First-principles data

At the PET-OMAD-S (machine-learned potential) level, Si5Ge7 (Cm, monoclinic) (at 2 GPa) shows an atomic volume of 21.0 A^3/atom. At the GFN1-xTB (tight binding) level, Al7P2As5 (R3m, rhombohedral) shows a G_VRH of 30.63 GPa, a Young's modulus (Voigt–Reuss–Hill average) of 79.87 GPa, an elastic constant C11 of 116.6 GPa, an elastic constant C12 of 47.67 GPa, an elastic constant C13 of 39.44 GPa and an elastic constant C33 of 124.8 GPa. According to PBE, copper divanadate (Cu2V2O7) (C2/m, monoclinic) (shear strain of +1.12% between the [100] and [010] directions) has a calculated Eg (direct) of 0.800 eV. At the PBEsol level, Fe2CoPd (Cmmm, orthorhombic) (+2% biaxial strain parallel to (010), zero out-of-plane strain) shows a magnetic moment of 1.88 μB/atom. At the PBE level, sigma-phase Ta2Al shows an atomic volume of 17.2 A^3/atom. According to LDA, a freestanding sheet of molybdenum(IV) telluride (MoTe2) (uniaxial ε = +1.5% along the shortest lattice translation) has an electron work function of 4.72 eV. According to r2SCAN, Al2NP (P3m1) has a ΔEf of -0.81 eV per atom. At the HSE06@PBE level, In2AlAs3 (I-4m2) (-3% uniaxial strain along [110]) shows a calculated Eg (direct) of 0.855 eV.